Calculated properties

gas-phase reaction HfCpCl3 + Si(OSiH3)3 → HfCpCl2 + SiCl(OSiH3)3, second reactant: a molecular model of an E′ centre, which is a threefold Si with an unpaired electron; surface modeled: silica / transition-state theory with Eckart tunneling on ωB97M-V//ωB97X-D3(BJ) (remark: not checked against measurements; overstated, as the saddle lies below the reactants; strong spin-orbit coupling is left out) / log₁₀ reaction probability per collision (100 °C, high-pressure limit): -8.5 / log₁₀ reaction probability per collision (200 °C, high-pressure limit): -8.4 / log₁₀ reaction probability per collision (300 °C, high-pressure limit): -8.3 / log₁₀ reaction probability per collision (400 °C, high-pressure limit): -8.2
gas-phase ligand exchange between SiHCl3 and AlI3 to form SiHCl2I and AlClI2 / transition-state theory with Eckart tunneling on ωB97M-V//ωB97X-D3(BJ) (remark: not checked against measurements) / log₁₀ reaction probability per collision (100 °C, high-pressure limit): -13.7 / log₁₀ reaction probability per collision (200 °C, high-pressure limit): -12.1 / log₁₀ reaction probability per collision (300 °C, high-pressure limit): -11.0 / log₁₀ reaction probability per collision (400 °C, high-pressure limit): -10.2
gas-phase abstraction Rh(cod)Cp + H → Rh(cyclo[CH2CH2CHCHCH2CHCHCH])Cp + H2, cod: 1,5-cyclooctadiene / transition-state theory with Eckart tunneling on ωB97M-V//ωB97X-D3(BJ) (remark: not checked against measurements) / log₁₀ reaction probability per collision (100 °C, high-pressure limit): -4.3 / log₁₀ reaction probability per collision (200 °C, high-pressure limit): -3.9 / log₁₀ reaction probability per collision (300 °C, high-pressure limit): -3.6 / log₁₀ reaction probability per collision (400 °C, high-pressure limit): -3.4
pristine W(110), reaction C3H9Si* + H2O → C3H10Si + OH* at a full inhibitor layer of chlorotrimethylsilane (bound by SiMe3Cl → SiC3H9* + Cl*; 2.0 per nm²), 1.48 nm² cell, gas at 10 Pa / transition-state theory on rev-vdW-DF2//r2SCAN+rVV10 (remark: r2SCAN+rVV10 missed its lab check on layers' densities and losses; the products lie above the transition state) / log10 of the reactive sticking probability at 250 °C: -1.6
amorphous InGaZnO4 surface bearing 6.9 OH groups per nm², reaction O-H* + Ru(EtCp)2 → O-Ru(EtCp)* + EtCpH (Ru(EtCp)2 = bis(ethylcyclopentadienyl)ruthenium) at a full inhibitor layer of (dimethylamino)trimethylsilane (bound by SiMe3(NMe2) + H* → SiC3H9* + C2H7N; 3.4 per nm²), 1.16 nm² cell, gas at 10 Pa / transition-state theory on optB88-vdW//r2SCAN+rVV10 (remark: not checked against measurements; from a constrained structure, not a true saddle; one patch of a glass that a learned potential made; the slab has a lower form; with estimated vibrations) / log10 of the reactive sticking probability at 250 °C: -46.3
a-Si3N4 slab terminated by NH2 (4.3 nm⁻²) and NH (4.3 nm⁻²), reaction N-H* + TaCl5 → N-TaCl4* + HCl, 1.16 nm² cell, gas at 10 Pa / transition-state theory on optB88-vdW//r2SCAN+rVV10 (remark: r2SCAN+rVV10 missed its lab check on sticking probabilities; its edge-sharing tetrahedra may be unusually reactive; one patch of a glass that a learned potential made; the slab has a lower form) / log10 of the reactive sticking probability at 250 °C: 0.0
bare TiN(100) surface, reaction [C5H4N]* + Ru(EtCp)2 → EtCp* + [C5H4N]Ru(EtCp)* (Ru(EtCp)2 = bis(ethylcyclopentadienyl)ruthenium) at a full inhibitor layer of pyridine (bound by pyridine → C5H4N* + ½ H2; 4.5 per nm²), less one molecule per cell,, 1.78 nm² cell, gas at 10 Pa / transition-state theory on r2SCAN+rVV10 (remark: not checked against measurements; a structure isn't fully relaxed; from a constrained structure, not a true saddle; with estimated vibrations) / log10 of the reactive sticking probability at 250 °C: -56.8
amorphous HfO2 with 6.7 OH per nm², reaction OH* + HCOOH → O2CH* + H2O, 1.19 nm² cell, gas at 10 Pa / transition-state theory on rev-vdW-DF2//r2SCAN+rVV10 (remark: this method missed its lab check on sticking probabilities; an upper limit; no saddle was found; one patch of a glass that a learned potential made) / log10 of the reactive sticking probability at 250 °C: 0.0
gas-phase ligand exchange between TiI4 and Si2H6 to form TiHI3 and SiH3SiH2I / transition-state theory with Eckart tunneling on ωB97M-V//ωB97X-D3(BJ) (remark: not checked against measurements) / log₁₀ reaction probability per collision (100 °C, high-pressure limit): -19.9 / log₁₀ reaction probability per collision (200 °C, high-pressure limit): -16.8 / log₁₀ reaction probability per collision (300 °C, high-pressure limit): -14.7 / log₁₀ reaction probability per collision (400 °C, high-pressure limit): -13.3
pristine Mo(110), reaction SiH3(NiPr2) → SiH2(NiPr2)* + H* (SiH3(NiPr2) = (diisopropylamino)silane), 1.12 nm² cell, gas at 10 Pa / transition-state theory on optB88-vdW//r2SCAN+rVV10 (remark: r2SCAN+rVV10 missed its lab check on sticking probabilities; an upper limit; no saddle was found) / log10 of the reactive sticking probability at 250 °C: 0.0
a-WO3 with 4.1 OH/nm² (W native oxide model), reaction Mo(C6H6)2 → Mo(C6H6)* + C6H6, 1.46 nm² cell, gas at 10 Pa / transition-state theory on optB88-vdW//r2SCAN+rVV10 (remark: r2SCAN+rVV10 missed its lab check on sticking probabilities; a lower path may exist; a structure isn't fully relaxed; an upper limit; from a constrained structure, not a true saddle; may be too low, as electrons probably enter the slab's coarsely sampled conduction band; one patch of a glass that a learned potential made; with estimated vibrations) / log10 of the reactive sticking probability at 250 °C: -0.3
amorphous SiO2 surface bearing 4.1 OH groups per nm², reaction O-H* + HfCp(NMe2)3 → O-Hf(C5H5)(NMe2)2* + HNMe2 (HfCp(NMe2)3 = (cyclopentadienyl)tris(dimethylamido)hafnium) at a full inhibitor layer of trimethoxy(propyl)silane (bound by Si(nPr)(OMe)3 + H* → SiC5H13O2* + CH4O; 2.8 per nm²), 1.45 nm² cell, gas at 10 Pa / transition-state theory on ωB97M-V//r2SCAN+rVV10 (remark: not checked against measurements; a higher saddle may lie on the way; no saddle was found; one patch of a glass that a learned potential made; the products lie above the transition state; the slab has a lower form; with estimated vibrations) / log10 of the reactive sticking probability at 250 °C: -28.5
pristine Ru(0001), reaction RuO4 → RuO3* + O* at a full inhibitor layer of bis(dimethylamino)dimethylsilane (bound by SiMe2(NMe2)2 → SiC6H17N2* + ½ H2; 1.9 per nm²), 1.57 nm² cell, gas at 10 Pa / transition-state theory on optB88-vdW//r2SCAN+rVV10 (remark: not checked against measurements; from a constrained structure, not a true saddle; the inhibitors move aside, over an unknown barrier; with estimated vibrations) / log10 of the reactive sticking probability at 250 °C: 0.0
gas-phase ligand exchange between SiCl4 and SiH3N(CH3)2 to form SiCl3N(CH3)2 and SiH3Cl / transition-state theory with Eckart tunneling on ωB97M-V//ωB97X-D3(BJ) (remark: not checked against measurements; part of the path wasn't followed, so the barrier may be higher) / log₁₀ reaction probability per collision (100 °C, high-pressure limit): -16.3 / log₁₀ reaction probability per collision (200 °C, high-pressure limit): -14.2 / log₁₀ reaction probability per collision (300 °C, high-pressure limit): -12.9 / log₁₀ reaction probability per collision (400 °C, high-pressure limit): -11.9
addition channel of the gas-phase OsO4 + HCl reaction leading to OsO3(OH)Cl / transition-state theory with Eckart tunneling on ωB97M-V//ωB97X-D3(BJ) (remark: not checked against measurements; may be far slower at low pressure) / log₁₀ reaction probability per collision (100 °C, high-pressure limit): -16.2 / log₁₀ reaction probability per collision (200 °C, high-pressure limit): -13.5 / log₁₀ reaction probability per collision (300 °C, high-pressure limit): -11.7 / log₁₀ reaction probability per collision (400 °C, high-pressure limit): -10.4
the gas-phase abstraction CuCl + CH3 → Cu + CH3Cl / transition-state theory with Eckart tunneling on ωB97M-V//ωB97X-D3(BJ) (remark: not checked against measurements; the pair may be trapped as a complex) / log₁₀ reaction probability per collision (100 °C, high-pressure limit): -11.8 / log₁₀ reaction probability per collision (200 °C, high-pressure limit): -10.1 / log₁₀ reaction probability per collision (300 °C, high-pressure limit): -9.0 / log₁₀ reaction probability per collision (400 °C, high-pressure limit): -8.2
gas-phase protolysis CoCp(CO)2 + HCl → CoCl(CO)2 + CpH / transition-state theory with Eckart tunneling on ωB97M-V//ωB97X-D3(BJ) (remark: this method missed its lab check on rates; needs a change of spin, so may be far slower) / log_10(reactive collisions/total collisions) at 100 °C for the triplet path in the high-P limit: -10.6 / log_10(reactive collisions/total collisions) at 200 °C for the triplet path in the high-P limit: -9.0 / log_10(reactive collisions/total collisions) at 300 °C for the triplet path in the high-P limit: -7.9 / log_10(reactive collisions/total collisions) at 400 °C for the triplet path in the high-P limit: -7.2
amorphous TiO2 surface bearing 4.1 OH groups per nm², reaction [C6H6N]* + MoCl5 → Cl* + [C6H6N]MoCl4 at a full inhibitor layer of aniline (bound by aniline + OH* → C6H6N* + H2O; 2.7 per nm²), 1.46 nm² cell, gas at 10 Pa / transition-state theory on r2SCAN+rVV10 (remark: not checked against measurements; from a constrained structure, not a true saddle; one patch of a glass that a learned potential made; the products lie above the transition state; with estimated vibrations) / log10 of the reactive sticking probability at 400 °C: 0.0
gas-phase reaction MoCp2 + HOSiH2OSiH2OH → MoH(OSiH2OSiH2OH)Cp2, second reactant: a molecular model of a pair of neighbouring silanols; surface modeled: silica / transition-state theory with Eckart tunneling on ωB97M-V//ωB97X-D3(BJ) (remark: not checked against measurements; a proton relay through the neighboring OH wasn't searched, and can be far lower; needs a change of spin, so may be far slower) / log10(k_∞/k_coll) at 100 °C on the singlet surface: -10.0 / log10(k_∞/k_coll) at 200 °C on the singlet surface: -9.6 / log10(k_∞/k_coll) at 300 °C on the singlet surface: -9.3 / log10(k_∞/k_coll) at 400 °C on the singlet surface: -9.1
gas-phase reaction MoOCl4 + B(OH)(OSiH3)2 → Mo(OB(OSiH3)2)(OH)Cl4, second reactant: a molecular model of boron's hydroxyl; surface modeled: silica / transition-state theory with Eckart tunneling on ωB97M-V//ωB97X-D3(BJ) (ωB97X-V for some structures) (remark: not checked against measurements) / log₁₀ reaction probability per collision (100 °C, high-pressure limit): -23.4 / log₁₀ reaction probability per collision (200 °C, high-pressure limit): -19.9 / log₁₀ reaction probability per collision (300 °C, high-pressure limit): -17.6 / log₁₀ reaction probability per collision (400 °C, high-pressure limit): -16.0
bimolecular gas-phase insertion step SiH2 + Si(CH3)4 → CH3SiH2Si(CH3)2CH3 / transition-state theory with Eckart tunneling on ωB97M-V//ωB97X-D3(BJ) (remark: this method missed its lab check on rates; may be far slower at low pressure) / log₁₀ reaction probability per collision (100 °C, high-pressure limit): -11.2 / log₁₀ reaction probability per collision (200 °C, high-pressure limit): -9.8 / log₁₀ reaction probability per collision (300 °C, high-pressure limit): -8.9 / log₁₀ reaction probability per collision (400 °C, high-pressure limit): -8.2
bare WC(0001), ending in W, reaction MoOCl4 → MoOCl3* + Cl*, 0.88 nm² cell, gas at 10 Pa / transition-state theory on r2SCAN+rVV10 (remark: this method missed its lab check on sticking probabilities; an upper limit; no saddle was found) / log10 of the reactive sticking probability at 250 °C: 0.0
gas-phase reaction HfCpCl3 + Si(OH)(CH3)(OSiH3)2 → Hf(OSi(CH3)(OSiH3)2)Cl3 + CpH, second reactant: a molecular model of a silanol beside a methyl; surface modeled: a low-k organosilicate / transition-state theory with Eckart tunneling on ωB97M-V//ωB97X-D3(BJ) (remark: not checked against measurements; another of the model's groups binds in the highest saddle, which may lie too low) / log₁₀ reaction probability per collision (100 °C, high-pressure limit): -15.9 / log₁₀ reaction probability per collision (200 °C, high-pressure limit): -14.5 / log₁₀ reaction probability per collision (300 °C, high-pressure limit): -13.5 / log₁₀ reaction probability per collision (400 °C, high-pressure limit): -12.7
the gas-phase insertion WH2Cp2 + SiH2 → WH(SiH3)Cp2 / transition-state theory with Eckart tunneling on ωB97M-V//ωB97X-D3(BJ) (remark: this method missed its lab check on rates; in ωB97M-V at 300 °C it's limited by collisions, so only an upper bound; overstated, as the saddle lies below the reactants; may be far slower at low pressure) / log₁₀ reaction probability per collision (100 °C, high-pressure limit): 0.0 / log₁₀ reaction probability per collision (200 °C, high-pressure limit): 0.0 / log₁₀ reaction probability per collision (300 °C, high-pressure limit): -0.1 / log₁₀ reaction probability per collision (400 °C, high-pressure limit): -0.5
gas-phase protolysis CoCp2 + HCOOH → Co(HCOO)Cp + CpH / transition-state theory with Eckart tunneling on ωB97M-V//ωB97X-D3(BJ) (remark: this method missed its lab check on rates; part of the path wasn't followed, so the barrier may be higher; needs a change of spin, so may be far slower) / log10 of the reaction probability per collision (100 °C, quartet path, high-pressure limit): -10.8 / log10 of the reaction probability per collision (200 °C, quartet path, high-pressure limit): -9.4 / log10 of the reaction probability per collision (300 °C, quartet path, high-pressure limit): -8.4 / log10 of the reaction probability per collision (400 °C, quartet path, high-pressure limit): -7.7
AlN(0001) with a mixed 3:1 NH2:NH3 termination, one group on every top Al atom, reaction Mo(C6H6)2 → Mo(C6H6)* + C6H6, 1.00 nm² cell, gas at 10 Pa / transition-state theory on HSE06-D3(BJ)//r2SCAN+rVV10 (remark: r2SCAN+rVV10 missed its lab check on sticking probabilities; a lower path may exist; a structure isn't fully relaxed; an upper limit; from a constrained structure, not a true saddle; the polar slab has an unscreened field; with estimated vibrations) / log10 of the reactive sticking probability at 250 °C: -22.2
gas-phase reaction Zr(N(CH3)2)4 + cyclo[NHSiH2NHSiH2] → Zr(NHSiH2NHSiH2N(CH3)2)(N(CH3)2)3, second reactant: a molecular model of a silazane ring of two Si; surface modeled: silicon nitride / transition-state theory with Eckart tunneling on ωB97M-V//ωB97X-D3(BJ) (remark: not checked against measurements; a structure keeps a stray imaginary mode; overstated, as the saddle lies below the reactants) / log₁₀ reaction probability per collision (100 °C, high-pressure limit): 0.0 / log₁₀ reaction probability per collision (200 °C, high-pressure limit): -0.3 / log₁₀ reaction probability per collision (300 °C, high-pressure limit): -1.2 / log₁₀ reaction probability per collision (400 °C, high-pressure limit): -2.1
hydroxylated ZrO2(-111) in the monoclinic phase, with 4.5 bridging OH/nm², reaction [C4H9S]* + Ru(EtCp)2 → EtCp* + [C4H9S]Ru(EtCp) (Ru(EtCp)2 = bis(ethylcyclopentadienyl)ruthenium) at a full inhibitor layer of butanethiol (bound by BuSH + OH* → C4H9S* + H2O; 3.0 per nm²), 1.33 nm² cell, gas at 10 Pa / transition-state theory on HSE06-D3(BJ)//r2SCAN+rVV10 (remark: not checked against measurements; no saddle was found; the products lie above the transition state; with estimated vibrations) / log10 of the reactive sticking probability at 250 °C: -30.7
gas-phase reaction MoCl5 + Si(NH2)(OSiH3)3 → Mo(NHSi(OSiH3)3)Cl4 + HCl, second reactant: a molecular model of an amino group on oxide; surface modeled: silicon oxynitride / transition-state theory with Eckart tunneling on ωB97M-V//ωB97X-D3(BJ) (remark: not checked against measurements) / log₁₀ reaction probability per collision (100 °C, high-pressure limit): -8.8 / log₁₀ reaction probability per collision (200 °C, high-pressure limit): -8.6 / log₁₀ reaction probability per collision (300 °C, high-pressure limit): -8.4 / log₁₀ reaction probability per collision (400 °C, high-pressure limit): -8.3
gas-phase formation of Mo(NH2NH)F5 and HF from MoF6 and N2H4 by protonolysis / transition-state theory with Eckart tunneling on ωB97M-V//ωB97X-D3(BJ) (remark: this method missed its lab check on rates) / log₁₀ reaction probability per collision (100 °C, high-pressure limit): -9.6 / log₁₀ reaction probability per collision (200 °C, high-pressure limit): -8.6 / log₁₀ reaction probability per collision (300 °C, high-pressure limit): -7.9 / log₁₀ reaction probability per collision (400 °C, high-pressure limit): -7.4
the gas-phase reaction Si(CH3)3(OCH3) + B(OH)(OSiH3)2 → Si(CH3)3(OB(OSiH3)2) + CH3OH, second reactant: a molecular model of boron's hydroxyl; surface modeled: silica / transition-state theory with Eckart tunneling on ωB97M-V//ωB97X-D3(BJ) (remark: not checked against measurements) / log₁₀ reaction probability per collision (100 °C, high-pressure limit): -21.9 / log₁₀ reaction probability per collision (200 °C, high-pressure limit): -18.8 / log₁₀ reaction probability per collision (300 °C, high-pressure limit): -16.8 / log₁₀ reaction probability per collision (400 °C, high-pressure limit): -15.3
gas-phase addition MoO2(acac)2 + HCl → MoO(acac)2(OH)Cl, acac: acetylacetonate / transition-state theory with Eckart tunneling on ωB97M-V//ωB97X-D3(BJ) (remark: not checked against measurements; part of the path wasn't followed, so the barrier may be higher; may be far slower at low pressure) / log₁₀ reaction probability per collision (100 °C, high-pressure limit): -15.5 / log₁₀ reaction probability per collision (200 °C, high-pressure limit): -13.3 / log₁₀ reaction probability per collision (300 °C, high-pressure limit): -11.8 / log₁₀ reaction probability per collision (400 °C, high-pressure limit): -10.8